L12 LaSn3 [Pm-3m], (111) surface, 8.2 Å film; DFT-PBEsol; mean nearest-neighbour distance 3.268 Å; height difference between the highest and lowest nuclei in the film 5.544 Å; minimum interatomic distance 3.230 Å